Calculated properties

The reaction HfCl3* + F* + HCl(g) → HfCl4* + HF(g) at a top Hf atom (originally bonded to 6 F; already out on the surface, 6.3 Å from its lattice site) on fluorinated monoclinic HfO2(-111), with 18.3 F per nm² (in a rebuilt form of the surface, 1.31 nm² cell) was studied in rev-vdW-DF2//r²SCAN+rVV10 (remark: not checked against measurements; a state may be metastable; includes a rearrangement of the surface; the surface has many rebuilt forms, and lower ones may exist; the surface is metastable, as it has a lower form), where its reaction energy of the ligand's uptake equals 0.58 eV.

The reaction Sn(SCH3)3* + F* + CH3SH(g) → Sn(SCH3)4* + HF(g) at a top Sn atom (originally bonded to 5 O and 1 F) on fluorinated rutile SnO2(110) surface with F coverage of 9.3 nm⁻² (1.29 nm² cell) was studied in r²SCAN+rVV10 (remark: not checked against measurements; a state may be metastable; sensitive to the slab's thickness), where its reaction energy of the ligand's uptake equals 1.18 eV.